{"compound": "porous organosilicate glass (SiCOH) with a CH3:Si ratio of 2:3 (Si27C18O45H54 model)", "system": "reaction Si-CH3 + CH3OH → Si-OCH3 + CH4 of one molecule with one Si-CH3 bond, average of 3 typical bonds", "method": "rev-vdW-DF2 on r²SCAN+rVV10 geometries", "remark": "the same calculation in r2SCAN+rVV10 missed its lab check on reaction energies; the glass is a bond-switching model", "overall reaction energy from the separated molecule and glass to the reacted glass and gaseous by-product (negative if exothermic) [eV]": -1.13}
{"compound": "adsorbate-free cubic-phase TaN(100) with structural distortion", "system": "C atom (bonded to H and 3 F) of intact adsorbed CHF3, 0.65 nm⁻² coverage", "method": "RPBE ΔSCF on r²SCAN+rVV10 geometries", "remark": "not checked against measurements; the thin slab distorts; the surface is metastable, as it has a lower form; the slab is probably too thin, so it may be 0.4 eV off", "work-function-corrected C 1s binding-energy shift (φ of the adsorbate-free surface added) relative to C coordinated by H and 3 F in the free CHF3 molecule [eV]": -2.89}
{"compound": "gas-phase proton-transfer reaction NbCl5 + PH3 → Nb(PH2)Cl4 + HCl", "method": "transition-state theory with Eckart tunneling on r²SCAN-D4//ωB97X-D3(BJ)", "remark": "the same calculation in ωB97M-V missed its lab check on rates", "log10 of the high-pressure-limit rate constant (cm³ molecule⁻¹ s⁻¹) at 100 °C": -24.4, "log10 of the high-pressure-limit rate constant (cm³ molecule⁻¹ s⁻¹) at 200 °C": -22.0, "log10 of the high-pressure-limit rate constant (cm³ molecule⁻¹ s⁻¹) at 300 °C": -20.4, "log10 of the high-pressure-limit rate constant (cm³ molecule⁻¹ s⁻¹) at 400 °C": -19.3}
{"compound": "2H-molybdenum disulfide", "space_group": "P63/mmc", "system": "fluorine atom occupying a sulfur lattice site", "method": "DD-RSH-CAM", "remark": "this method missed its lab check on levels", "classical activation energy for non-radiative electron capture by a centre of charge +1 [eV]": 0.21, "peak emission energy Eem for electron capture at charge +1 (if radiative) [eV]": 0.55}
{"compound": "indium antimonide", "system": "silver interstitial", "method": "DD-RSH-CAM + a hydrogenic model with r²SCAN's band mass", "remark": "an unsure finite-size correction; a lower state may be missing; spin-orbit coupling matters here, and is left out; less sure for a partly filled d or f shell; this method missed its lab check", "trap level Et − Ev (+/0) [eV]": 0.44, "trap depth Ec − Et (+/0) [eV]": 0.00}
{"compound": "H_i in amorphous InGaZnO4 with a low mass density of 4.75 g/cm³", "system": "model 3 (168 atoms/cell), Fermi level at EC, reservoir ½H2", "method": "DFT-HSE06", "remark": "a learned potential made the glass; the activation energy is too high, to judge by measurements", "ΔEf(min) + ΔEm(long-range) for charge state +1 [eV]": 0.49}
{"compound": "O vacancy with added 2 H near the interface of amorphous Al2O3 on ZnO(11-20)", "system": "depth in ZnO = 0.5 Å, relative to interface 1", "method": "DFT-r2SCAN", "remark": "one site in one model; not checked against measurements", "binding energy of 2 H relative to free atoms (positive = bound), in charge state +2 before and after [eV]": 6.73, "binding energy of 2 H relative to free atoms (positive = bound), in charge state +1 before and after [eV]": 3.96, "binding energy of 2 H relative to free atoms (positive = bound), in charge state 0 before and after [eV]": 4.78, "energy to remove 2 H atoms to the free-atom limit, Fermi level at the ZnO midgap [eV]": 6.73, "energy to remove 2 H atoms to the free-atom limit, Fermi level at the bottom of the ZnO conduction band [eV]": 6.56}
{"compound": "amorphous mixed oxide of indium, gallium and zinc in the atomic proportions 3:1:2", "system": "O atom (of those within 4 Å) whose 1s level changes most at an O vacancy holding one H (charge +1)", "method": "HSE06 on r²SCAN geometries", "remark": "such values missed their lab check; a learned potential made the glass; some sites aren't minima in HSE06; some sites include a lasting rearrangement of the glass", "mean magnitude of the ¹⁷O quadrupolar coupling constant C_Q over 21 sites [MHz]": 4.13, "¹⁷O C_Q magnitude (min of 21 sites) [MHz]": 1.24, "largest absolute ¹⁷O NQCC (C_Q) of 21 oxygen sites [MHz]": 5.86, "site-to-site variation in the absolute ¹⁷O quadrupole coupling constant C_Q (1σ, 21 sites) [MHz]": 1.18}
{"compound": "adsorbate-free Rh(111)", "system": "reaction BH3 → BH2* + H* (dissociative adsorption), 0.99 nm² simulation cell", "method": "r²SCAN+rVV10", "remark": "this method missed its lab check on barriers; a higher saddle may lie on the way; a lower path may exist; other bonds change too; r2SCAN+rVV10's magnetism here may be an artefact; the saddle covers only a later part of the step; the saddle covers only part of the step", "Ea,rev [eV]": 0.21}
{"compound": "the aqueous cleavage of the Si-O bond of Si(CH3)2(OH)-OSi(OH)3 (a cluster model of a low-k organosilicate) by F⁻", "system": "3 further explicit waters, etchant at 1 mol/L, associative path", "method": "LC-ωPBE-D3(BJ)/SMD//B3LYP-D4", "remark": "this method missed its lab check", "relative Gibbs energy of the pre-reactive complex (25 °C, separated reactants as zero) [kJ mol⁻¹]": 9.4, "G_rel of the intermediate (adduct, 25 °C, separated reactants as reference) [kJ mol⁻¹]": 63.4, "Gibbs energy of the Si–O cleavage transition state (TS2) at 25 °C measured from the reactants at infinite separation [kJ mol⁻¹]": 83.4, "free energy of the product complex with respect to the isolated reactants at 25 °C [kJ mol⁻¹]": 41.7}
{"compound": "SiO2 on InGaZnO4 (both amorphous, model 2)", "system": "In atom (bonded to 5 O at 2.05 to 2.23 Å and 1 F at 2.20 Å; bonded to the added F; 2.6 Å into the amorphous InGaZnO4 from the interface) at an O vacancy with added F (charge +1; 3.5 Å into the amorphous InGaZnO4 from the interface) in a stack", "method": "HSE06 ΔSCF", "remark": "atoms' shifts narrowly missed their lab check; one small model of the interface", "In 3d BE shift vs. the same atom without the defect [eV]": 0.75}
{"compound": "bare Ta(110)", "system": "ordered monolayer of the phosphonic acid C2H7O3P (R-PO(OH)2 → RPO3H* + ½ H2, R = ethyl), 5.21 molecules per nm², 2 per cell", "method": "rev-vdW-DF2", "remark": "not checked against measurements", "monolayer formation energy per molecule from the uncoated substrate and the vapor (negative values favorable) [eV]": -3.02, "reaction energy per unit area relative to the uncoated surface and gas-phase molecules (negative = favorable) [eV/nm²]": -15.7, "WF of the uncoated surface [eV]": 5.02}